Simulation summary

With r²SCAN, we obtain for complex of one oxygen vacancy and 2 hydrogen atoms near the a-Al2O3/a-InGaZnO4 interface (1.2 Å into the amorphous Al2O3 from interface 1) (remark: one site in one model; shallow levels aren't counted; the passivant doesn't stay bonded at the defect; includes a wider rearrangement of the stack) an only stable charge state within the gap of amorphous InGaZnO4 of 4 e.
Calculations on H interstitial near the amorphous SiO2/amorphous InGaZnO4 interface (0.9 Å into the amorphous InGaZnO4 from interface 1, bonded to 1 O at charge +1, bonded to 2 Ga at charge -1) with HISS (remark: one site in one model; shallow levels aren't counted) yield an only stable charge state within the gap of amorphous InGaZnO4 of 1 e.